Calculated properties

With HSE, we obtain for the orthorhombic Al4HfNi2Y(010) surface (Amm2, no. 38) (film thickness 4.1 Å) a density of states within about 0.2 eV of the Fermi level of 0.591 states/eV per atom.
With TM, we obtain for the hexagonal AsSe3Ti3(0001) surface (P63/m, no. 176) (film thickness 8.8 Å) a density of states within about 0.2 eV of the Fermi level of 1.083 states/eV per atom.
With r2SCAN+SOC, we obtain for tetragonal Au2Si2Yb (I4/mmm, no. 139) (remark: doubtful) a density of states within about 0.2 eV of the Fermi level of 1.712 states/eV per atom.
Calculations on tetragonal Cu2Pd5Ti (I4/mmm, no. 139) with GGA-PBEsol yield a density of states within about 0.2 eV of the Fermi level of 0.307 states/eV per atom, a shear modulus (Hill average) of 76.39 GPa, a Young's modulus (Hill average) of 202.8 GPa, an elastic constant C11 of 281.4 GPa, an elastic constant C12 of 135.9 GPa and an elastic constant C13 of 173.2 GPa.
With HSE, we obtain for the tetragonal CuFeHf2(110) surface (P4/mmm, no. 123) (film thickness 6.6 Å) (remark: doubtful) a density of states within about 0.2 eV of the Fermi level of 0.569 states/eV per atom.
Calculations on the monoclinic AlCu5Ni2Pt2(100) surface (C2, no. 5) (film thickness 6.3 Å) with GGA-PBEsol yield a density of states within about 0.2 eV of the Fermi level of 0.596 states/eV per atom.
Calculations on the D022 Pd3V(100) surface (I4/mmm, no. 139) (film thickness 5.7 Å) with v2-sregTM (remark: not the ground state) yield a density of states within about 0.2 eV of the Fermi level of 0.938 states/eV per atom, a spin polarisation near the Fermi level of 50.95 % and a largest spin moment on one atom of 1.591 μB.
With HSE, we obtain for the tetragonal Pd8Sn(110) surface (I4/mmm, no. 139) (film thickness 11.7 Å) a density of states within about 0.2 eV of the Fermi level of 0.506 states/eV per atom.
Calculations on the (10-10) surface of Mg4AuZn3 (R-3m) (4.0 Å film) with HSE (remark: doubtful) yield a density of states within about 0.2 eV of the Fermi level of 0.353 states/eV per atom.
With r2SCAN+D3(BJ)-ATM, we obtain for the monoclinic Cu2RuY8(100) surface (C2/m, no. 12) (film thickness 8.1 Å) a density of states within about 0.2 eV of the Fermi level of 0.934 states/eV per atom.
With LDA, we obtain for the monoclinic CoRh(001) surface (P2/m, no. 10) (film thickness 18.9 Å) a density of states within about 0.2 eV of the Fermi level of 1.639 states/eV per atom, a spin polarisation near the Fermi level of -9.82 % and a largest spin moment on one atom of 1.706 μB.
Calculations on the rhombohedral HfSb2Sr(11-20) surface (R-3m, no. 166) (film thickness 6.3 Å) with r²SCAN yield a density of states within about 0.2 eV of the Fermi level of 0.839 states/eV per atom.
With BEEF-vdW, we obtain for the (001) surface of MgScGa (Pnma) (4.1 Å film) a density of states within about 0.2 eV of the Fermi level of 1.271 states/eV per atom.
Calculations on the (110) surface of Ru (Fm-3m) (4.0 Å film) with GGA-PBEsol yield a density of states within about 0.2 eV of the Fermi level of 1.528 states/eV per atom.
With SOGGA, we obtain for the tetragonal Au4Ti(101) surface (I4/m, no. 87) (film thickness 6.7 Å) a density of states within about 0.2 eV of the Fermi level of 0.694 states/eV per atom.
Calculations on tetragonal CaScSe2 (P4/mmm, no. 123) with HSE yield a density of states within about 0.2 eV of the Fermi level of 0.335 states/eV per atom and a mean Fermi velocity of 6.758 10⁵ m/s.
Calculations on the tetragonal Ir5Ru(110) surface (P4/mmm, no. 123) (film thickness 7.6 Å) with r²SCAN yield a density of states within about 0.2 eV of the Fermi level of 1.277 states/eV per atom.
With BEEF-vdW, we obtain for the orthorhombic C5Ta3W2(010) surface (Immm, no. 71) (film thickness 8.8 Å) a density of states within about 0.2 eV of the Fermi level of 0.403 states/eV per atom.
With rVV10, we obtain for a 2D form of trigonal NbS6Sn2 (P-31m, no. 162) (3 monolayers) a density of states within about 0.2 eV of the Fermi level of 0.238 states/eV per atom.
Calculations on the (110) surface of AuCu (Pm-3m) (4.3 Å film) with WC (remark: doubtful) yield a density of states within about 0.2 eV of the Fermi level of 0.377 states/eV per atom.
With r2SCAN+SOC, we obtain for the orthorhombic Mo3Ta3V2(010) surface (Immm, no. 71) (film thickness 6.7 Å) a density of states within about 0.2 eV of the Fermi level of 0.970 states/eV per atom.
Calculations on the hexagonal PtV3Zr2(10-10) surface (P63/mmc, no. 194) (film thickness 8.8 Å) with r2SCAN+SOC yield a density of states within about 0.2 eV of the Fermi level of 1.168 states/eV per atom.
With r2SCAN+D3(BJ), we obtain for the monoclinic AsAuTe(001) surface (C2/m, no. 12) (film thickness 19.7 Å) a density of states within about 0.2 eV of the Fermi level of 0.231 states/eV per atom.
With BEEF-vdW, we obtain for rhombohedral germanium monophosphide (GeP) (R3m, no. 160) a density of states within about 0.2 eV of the Fermi level of 0.026 states/eV per atom.
With LDA, we obtain for orthorhombic AuCu4 (Immm, no. 71) a density of states within about 0.2 eV of the Fermi level of 0.292 states/eV per atom.
With HSE12s, we obtain for Hf2ZrCoCu2Al3 (Amm2) a density of states within about 0.2 eV of the Fermi level of 0.535 states/eV per atom.
Calculations on a (010) film of W5Ag (about 14 Å thick ({100} on the underlying cubic axes)) with GGA-PBEsol yield a density of states within about 0.2 eV of the Fermi level of 1.001 states/eV per atom.
With HSE, we obtain for the (101) surface of Y3Ag2In (P4/mmm) (10.3 Å film) a density of states within about 0.2 eV of the Fermi level of 0.792 states/eV per atom.
With WC, we obtain for tetragonal AgPtY2 (P4/mmm, no. 123) (remark: doubtful) a density of states within about 0.2 eV of the Fermi level of 0.680 states/eV per atom.
With r2SCAN+D3(BJ), we obtain for the tetragonal PtSe4Y5(100) surface (I4/mmm, no. 139) (film thickness 4.0 Å) a density of states within about 0.2 eV of the Fermi level of 1.094 states/eV per atom.
With vdW-DF3-opt1, we obtain for the tetragonal Ag2MgPt5(100) surface (I4/mmm, no. 139) (film thickness 7.9 Å) a density of states within about 0.2 eV of the Fermi level of 0.864 states/eV per atom.
Calculations on the (001) surface of Fe4Pd4Ni (I4/mmm) (3.6 Å film) with r²SCAN (remark: doubtful) yield a density of states within about 0.2 eV of the Fermi level of 0.815 states/eV per atom and a spin polarisation near the Fermi level of -59.53 %.